compound  symmetry  functional  result
MoUCdO₆  P4₂nm  r2SCAN+U  absolute local spin moment on U including SOC 0.17 μ_B; absolute local spin moment on Mo including SOC 1.06 μ_B; total spin moment M_spin with spin–orbit coupling (SOC) 1.98 μB per formula unit
NpBaNa₂Cl₈  P2/m  r2SCAN+U  absolute local spin moment on Np including SOC 2.73 μ_B; total spin moment M_spin with spin–orbit coupling (SOC) 2.87 μB per formula unit
CrCmPoO₆  P3̄1c  r²SCAN  absolute local spin moment on Cr including SOC 2.12 μ_B; Cm spin moment magnitude (with SOC) 6.23 μ_B
SnCrInCl₆  P312  r2SCAN+U+rVV10  absolute local spin moment on Cr including SOC 2.76 μ_B
Pt₇Ni₄Co  P1̄  r²SCAN  absolute local spin moment on Co including SOC 2.16 μ_B; absolute local spin moment on Ni including SOC 0.94 μ_B; total spin moment M_spin with spin–orbit coupling (SOC) 7.79 μB per formula unit
Nb2CoPt  P4/mmm  r²SCAN  absolute local spin moment on Co including SOC 1.44 μ_B
GdNaTe₂  R3̄m  r2SCAN+rVV10  absolute local spin moment on Gd including SOC 7.00 μ_B
HfZrCo2H6  Amm2  r²SCAN  absolute local spin moment on Co including SOC 1.09 μ_B
Ra2Fe2OSe2F2  I4/mmm  r²SCAN  absolute local spin moment on Fe including SOC 3.30 μ_B
Ba3Sn2MoO9  C2/m  r2SCAN+U  absolute local spin moment on Mo including SOC 1.11 μ_B
NpPdKSe₃  Cmcm  r2SCAN+rVV10  absolute local spin moment on Pd including SOC 0.17 μ_B; absolute local spin moment on Np including SOC 2.86 μ_B
IrRuInBa₃O₉  P6₃mc  r²SCAN  absolute local spin moment on Ru including SOC 1.19 μ_B
NpCs₂F₈  I4/mmm  r²SCAN  absolute local spin moment on Np including SOC 0.85 μ_B; total spin moment M_spin with spin–orbit coupling (SOC) 0.90 μB per formula unit
PbRhPuO6  P-31c  r²SCAN  absolute local spin moment on Pu including SOC 1.23 μ_B
Pd₈Fe₂Ta  C2/m  r²SCAN  absolute local spin moment on Ta including SOC 0.15 μ_B; absolute local spin moment on Fe including SOC 3.45 μ_B; total spin moment M_spin with spin–orbit coupling (SOC) 7.54 μB per formula unit
LiPuCl5  C2/c  r2SCAN+U  absolute local spin moment on Pu including SOC 3.67 μ_B; total spin moment M_spin with spin–orbit coupling (SOC) 3.86 μB per formula unit
Fe₃VTa₂  P6₃/mmc  r²SCAN  absolute local spin moment on Fe including SOC 2.33 μ_B
NpCrBa₂S₆  C2/m  r²SCAN  absolute local spin moment on Cr including SOC 2.69 μ_B; absolute local spin moment on Np including SOC 2.09 μ_B
PtLi₅O₅  C2/m  r²SCAN  absolute local spin moment on Pt including SOC 0.16 μ_B; absolute local spin moment on O including SOC 0.04 μ_B; total spin moment M_spin with spin–orbit coupling (SOC) 0.45 μB per formula unit
U₂CrRb₂S₆  C2/m  r2SCAN+rVV10  absolute local spin moment on Cr including SOC 3.36 μ_B; absolute local spin moment on U including SOC 1.86 μ_B; total spin moment M_spin with spin–orbit coupling (SOC) 7.77 μB per formula unit
AlAuV₂  I4/mmm  r²SCAN  absolute local spin moment on V including SOC 1.55 μ_B
NpY₂PbO₈  Cmmm  r²SCAN  absolute local spin moment on Np including SOC 0.94 μ_B
AgFrF₃  I4/mcm  r²SCAN  absolute local spin moment on Ag including SOC 0.42 μ_B
OsCuBa₂O₆  I4/mmm  r²SCAN  absolute local spin moment on Cu including SOC 0.60 μ_B; absolute local spin moment on Os including SOC 0.73 μ_B; total spin moment M_spin with spin–orbit coupling (SOC) 2.49 μB per formula unit
OsNaCl₆  P4₂/m  r2SCAN+rVV10  absolute local spin moment on Os including SOC 1.57 μ_B
Ga₆Mn₂Hf₃  Pmmn  r²SCAN  absolute local spin moment on Mn including SOC 3.33 μ_B
RuTl₂NaF₆  Fm3̄m  r²SCAN  absolute local spin moment on Ru including SOC 0.63 μ_B
CeTeSe  Immm  r2SCAN+rVV10  absolute local spin moment on Ce including SOC 0.84 μ_B; total spin moment M_spin with spin–orbit coupling (SOC) 0.90 μB per formula unit
UCe₂O₆  P3̄m1  r2SCAN+U  absolute local spin moment on Ce including SOC 0.48 μ_B; absolute local spin moment on U including SOC 0.81 μ_B; total spin moment M_spin with spin–orbit coupling (SOC) 1.89 μB per formula unit
Fe₆TaP₄  P6̄m2  r²SCAN  absolute local spin moment on Ta including SOC 0.21 μ_B
CsEuHgSe3  Cmcm  r2SCAN+rVV10  absolute local spin moment on Eu including SOC 6.42 μ_B
UFe₂Tl₂Se₄  C2/m  r²SCAN  absolute local spin moment on Fe including SOC 3.09 μ_B; absolute local spin moment on U including SOC 2.17 μ_B; total spin moment M_spin with spin–orbit coupling (SOC) 4.12 μB per formula unit